crystal & space group & system & theory & remark & result \\
\hline
SrMnPb & P4/nmm & - & PBEsol+DMFT & not the ground state & long-time d-shell moment in the paramagnet (maximum over sites) 3.745 Bohr magnetons; largest instantaneous d-electron local moment 3.835 Bohr magnetons \\
Ti₃Y₅N₈ & R3̄m, rhombohedral & uniaxial strain ∥ [11̄00]: +1.6% & PBEsol+DMFT & - & long-time d-shell moment in the paramagnet (maximum over sites) 0.096 Bohr magnetons; largest instantaneous d-electron local moment 1.366 Bohr magnetons; quasiparticle mass enhancement 1.132 \\
CuIn₂GeO₅ & P3m1, trigonal & at the lattice parameters of Sc₂CuGeO₅ & PBEsol+DMFT & - & long-time d-shell moment in the paramagnet (maximum over sites) 0.000 Bohr magnetons; largest instantaneous d-electron local moment 0.186 Bohr magnetons; quasiparticle mass enhancement 1.000 \\
NiFeAs & P6̄2m, hexagonal & - & PBEsol+DMFT & not the ground state & long-time d-shell moment in the paramagnet (maximum over sites) 1.359 Bohr magnetons; largest instantaneous d-electron local moment 2.115 Bohr magnetons; quasiparticle mass enhancement 3.120 \\
Cr₂Au₂O₇ & C2/m, monoclinic & - & PBEsol+DMFT & - & long-time d-shell moment in the paramagnet (maximum over sites) 0.427 Bohr magnetons; largest instantaneous d-electron local moment 1.785 Bohr magnetons; quasiparticle mass enhancement 1.386 \\
Al₄Pt₂V & R3̄m, rhombohedral & uniaxial strain ∥ [11̄00]: +2% & PBEsol+DMFT & not the ground state & long-time d-shell moment in the paramagnet (maximum over sites) 2.494 Bohr magnetons; largest instantaneous d-electron local moment 2.909 Bohr magnetons \\
CuZnCa₂O₄ & Cmmm, orthorhombic & - & PBEsol+DMFT & - & long-time d-shell moment in the paramagnet (maximum over sites) 0.043 Bohr magnetons; largest instantaneous d-electron local moment 0.675 Bohr magnetons; quasiparticle mass enhancement 1.171 \\
MnC18N5H16O4 & P-1 & - & PBEsol+DMFT & - & long-time d-shell moment in the paramagnet (maximum over sites) 3.845 Bohr magnetons; largest instantaneous d-electron local moment 3.940 Bohr magnetons \\
NiRhPt & P3m1, trigonal & - & PBEsol+DMFT & - & long-time d-shell moment in the paramagnet (maximum over sites) 0.430 Bohr magnetons; largest instantaneous d-electron local moment 1.308 Bohr magnetons; quasiparticle mass enhancement 1.612 \\
MnCrHf₂ & Fm3̄m, cubic & - & PBEsol+DMFT & - & long-time d-shell moment in the paramagnet (maximum over sites) 2.119 Bohr magnetons; largest instantaneous d-electron local moment 2.739 Bohr magnetons \\
PtCo₂SiGe & Amm2, orthorhombic & pressure: 2 GPa & PBEsol+DMFT & - & long-time d-shell moment in the paramagnet (maximum over sites) 0.412 Bohr magnetons; largest instantaneous d-electron local moment 1.445 Bohr magnetons; quasiparticle mass enhancement 1.706 \\
AgPd₂IrO₆ & R3, rhombohedral & - & PBEsol+DMFT & - & long-time d-shell moment in the paramagnet (maximum over sites) 0.240 Bohr magnetons; largest instantaneous d-electron local moment 1.165 Bohr magnetons; quasiparticle mass enhancement 1.104 \\
ScPdGa & P63/mmc & - & PBEsol+DMFT & - & long-time d-shell moment in the paramagnet (maximum over sites) 0.014 Bohr magnetons; largest instantaneous d-electron local moment 0.785 Bohr magnetons; quasiparticle mass enhancement 1.007 \\
Cu₂Pt₉Cr & P4/mmm, tetragonal & - & PBEsol+DMFT & - & long-time d-shell moment in the paramagnet (maximum over sites) 3.327 Bohr magnetons; largest instantaneous d-electron local moment 3.611 Bohr magnetons \\
Ni₄CoY₂Si₃ & P4̄m2, tetragonal & pressure: 4 GPa & PBEsol+DMFT & - & long-time d-shell moment in the paramagnet (maximum over sites) 1.001 Bohr magnetons; largest instantaneous d-electron local moment 1.638 Bohr magnetons; quasiparticle mass enhancement 1.978 \\
GaFeMnMo & F4̄3m, cubic & - & PBEsol+DMFT & - & long-time d-shell moment in the paramagnet (maximum over sites) 0.148 Bohr magnetons; largest instantaneous d-electron local moment 1.914 Bohr magnetons; quasiparticle mass enhancement 1.323 \\
1T''-VTe₂ & - & under +5.4% shear between [100] and [010] & PBEsol+DMFT & - & long-time d-shell moment in the paramagnet (maximum over sites) 0.936 Bohr magnetons; largest instantaneous d-electron local moment 2.128 Bohr magnetons; quasiparticle mass enhancement 1.649 \\
Pd₂Ir₂Co & I4/mmm, tetragonal & - & PBEsol+DMFT & - & long-time d-shell moment in the paramagnet (maximum over sites) 0.627 Bohr magnetons; largest instantaneous d-electron local moment 1.622 Bohr magnetons; quasiparticle mass enhancement 1.379 \\
InRuMn₂N & P4/mmm, tetragonal & - & PBEsol+DMFT & - & long-time d-shell moment in the paramagnet (maximum over sites) 2.337 Bohr magnetons; largest instantaneous d-electron local moment 2.860 Bohr magnetons \\
TaFeNi₂O₆ & R3, rhombohedral & - & PBEsol+DMFT & - & long-time d-shell moment in the paramagnet (maximum over sites) 4.738 Bohr magnetons; largest instantaneous d-electron local moment 4.763 Bohr magnetons \\
NbS & P6̄m2, hexagonal & biaxially strained by +1% in the (101̄0) plane & PBEsol+DMFT & - & long-time d-shell moment in the paramagnet (maximum over sites) 0.111 Bohr magnetons; largest instantaneous d-electron local moment 1.721 Bohr magnetons; quasiparticle mass enhancement 1.122 \\
MnFeIr2Co2In2 & P-4m2 & P-4m2 order with 33% unlike pairs & PBEsol+DMFT & - & long-time d-shell moment in the paramagnet (maximum over sites) 3.638 Bohr magnetons; largest instantaneous d-electron local moment 3.793 Bohr magnetons \\
In₂CuNi₂ & P3̄m1, trigonal & - & PBEsol+DMFT & - & long-time d-shell moment in the paramagnet (maximum over sites) 0.063 Bohr magnetons; largest instantaneous d-electron local moment 0.959 Bohr magnetons; quasiparticle mass enhancement 1.261 \\
CuSr₂O₂Cl₂ & I4/mmm, tetragonal & - & PBEsol+DMFT & - & long-time d-shell moment in the paramagnet (maximum over sites) 0.813 Bohr magnetons; largest instantaneous d-electron local moment 0.922 Bohr magnetons \\
La3Ni2O6 & I4/mmm & -1.2% biaxial strain in the (001) plane & PBEsol+DMFT & - & long-time d-shell moment in the paramagnet (maximum over sites) 0.488 Bohr magnetons; largest instantaneous d-electron local moment 1.099 Bohr magnetons; quasiparticle mass enhancement 2.612 \\
MnMoCr₂O₈ & Cm, monoclinic & - & PBEsol+DMFT & - & long-time d-shell moment in the paramagnet (maximum over sites) 2.943 Bohr magnetons; largest instantaneous d-electron local moment 3.108 Bohr magnetons \\
CoLuGe₃ & I4mm, tetragonal & - & PBEsol+DMFT & - & long-time d-shell moment in the paramagnet (maximum over sites) 0.064 Bohr magnetons; largest instantaneous d-electron local moment 1.337 Bohr magnetons; quasiparticle mass enhancement 1.103 \\
CuMn₂C & R3̄m, rhombohedral & at the lattice parameters of Mn₂ZnC & PBEsol+DMFT & - & long-time d-shell moment in the paramagnet (maximum over sites) 2.346 Bohr magnetons; largest instantaneous d-electron local moment 2.846 Bohr magnetons \\
RhNi₅MnTa & Pmmm, orthorhombic & uniaxial strain ∥ [010]: +0.8% & PBEsol+DMFT & - & long-time d-shell moment in the paramagnet (maximum over sites) 3.669 Bohr magnetons; largest instantaneous d-electron local moment 3.807 Bohr magnetons \\
SnCuMn & Pnma, orthorhombic & - & PBEsol+DMFT & - & long-time d-shell moment in the paramagnet (maximum over sites) 3.430 Bohr magnetons; largest instantaneous d-electron local moment 3.582 Bohr magnetons \\
TaSn₂FeO₈ & Immm, orthorhombic & - & PBEsol+DMFT & not the ground state & long-time d-shell moment in the paramagnet (maximum over sites) 4.723 Bohr magnetons; largest instantaneous d-electron local moment 4.749 Bohr magnetons \\
cubic perovskite NbBaO₃ & Pm3̄m, cubic & - & PBEsol+DMFT & - & long-time d-shell moment in the paramagnet (maximum over sites) 0.173 Bohr magnetons; largest instantaneous d-electron local moment 1.488 Bohr magnetons; quasiparticle mass enhancement 1.236 \\